Simulation summary

trigonal HfSSe (P3m1), free-standing 2D crystal, N = 4 layers
functional: r2SCAN+rVV10
remark: doubtful
electron affinity: 5.07 eV